In experiments on BaWO4 (I41/a), the formation enthalpy is -407.7 kcal/mol (298 K). LAK predicts that BaWO4 (space group I41/amd, tetragonal) (remark: doubtful: it includes the strain energy of another functional's geometry) has a formation enthalpy of -2.9 eV per atom. r2SCAN gives SrRuCuSi2 (space group I-4m2, tetragonal) an electrical resistivity at 300 K of 44 μΩ-cm. PET-OMAD-S (machine-learned potential) predicts that ordered Ca0.25Sr0.75S (space group P4/mmm, tetragonal) has a bulk modulus B_0 of 53 GPa. r2SCAN predicts that Ba2Cu2STe2 (space group C2/m, monoclinic) has a formation enthalpy of -1.3 eV per atom. rVV10 gives Ga2Se5 (space group C2/m, monoclinic) a mean atomic volume of 26 Å^3/atom. PBEsol gives AgTaWMo (space group Pmmm, orthorhombic) a density of states N(E) averaged over approximately E_F ± 0.2 eV of 0.789 states/eV per atom, an average v_F of 4.268 10⁵ m/s, a Voigt–Reuss–Hill shear modulus of 61.15 GPa, a Young's modulus E in the Hill approximation of 168.8 GPa, a directionally averaged bare plasma frequency of 5.362 eV and an orientation-averaged ρλ product of 8.330 10⁻¹⁶ Ω m². PBEsol predicts that FeSi2 (space group P42/mnm, tetragonal) (on the lattice of FeGe2) (remark: without LO-TO splitting) has an ω_max(Γ) of 428 1/cm. PBEsol gives Hf3Co4Zn (space group R-3m, rhombohedral) a bulk modulus B_0 of 173 GPa. PBEsol predicts that Cs2NaIrCl6 (space group Fm-3m, cubic) (+1.6% uniaxial strain along [110]) has a theoretical E_gap of 1.4 eV. PET-OMAD-S (machine-learned potential) predicts that ScHf2Cu3 (space group P4/mmm) (remark: without LO-TO splitting) has an ω_max(Γ) of 209 1/cm. Experiment gives unstrained ZrO2 (phase not stated) a band gap of 5.8 eV. LDA gives ZrO2 (space group Pca21, orthorhombic) (+1% biaxial strain in the (010) plane) a theoretical E_gap of 3.7 eV. r2SCAN predicts that ordered Cd0.6Zn0.4Se0.4Te0.6 (space group R3m, rhombohedral) (+1.5% biaxial strain in the (0001) plane, other dimensions held) has an energy relative to the unstrained structure of 4.543 meV atom⁻¹ and a mean in-plane normal stress in the tension-positive convention of 1.562 GPa.